Calculated properties

[DFT-PBE] α-Fe: bulk modulus = 194 GPa; vs experimental value: bulk modulus 167 GPa (α (bcc), 300 K)
[MACE-MPA-0 (machine-learned potential)] As2 Ga1 In1 (#8): average volume per atom = 26.7 Å³ per atom
[DFT-PBE] Ti2IrCu (P4/mmm): electronic DOS in a window of about ±0.2 eV centered on the Fermi energy = 0.919 states/eV per atom, mean magnitude of the group velocity on the Fermi surface = 2.078 10⁵ m/s
[DFT-PBE] Ge2 Si1 (#12), -0.5% equibiaxial strain in (010): calculated E_g (direct) = 0.329 eV